Computed values

Task: estimate the DFT-r2SCAN result for ThIrBC in P4/nmm.
Answer: C$_{abs}$/V of a small sphere in water (400–700 nm) 12 μm²/μm³ and C$_{abs}$/V of a small sphere in water (700–1350 nm) 5.4 μm²/μm³

Q: What does r2SCAN+U give for Ba$_2$CeNpO$_6$ in Fm-3m?
A: The magnetization M is 0.30 Bohr magnetons per atom.